{"compound": "a free-standing (111) film of 10 cation layers cut from polar orthorhombic (Pca21) Hf0.5Zr0.5O2", "system": "polar axis c, Hf and Zr in alternate planes, bare", "method": "PBEsol on r²SCAN+rVV10 geometries", "remark": "not checked against measurements", "bulk energy difference ΔE, parent phase minus monoclinic (P21/c) phase [meV per cation]": 55.2, "vacuum level on the side the polarization points toward minus that on the opposite side [eV]": -3.60}